| compound | symmetry | case | theory | remark | result |
|---|---|---|---|---|---|
| ordered In0.5Ga0.5Se | - | nanosheet | LDA | doubtful | E_vac − E_CBM 4.89 eV |
| Si2CGe | No. 156 | substitutional P on the Ge site, 1 of 9 replaced | MACE-MPA-0 (machine-learned potential) | doubtful: it relaxed to a cell whose proportions differ from the given one's by over 8% | ΔE_sub -0.75 eV |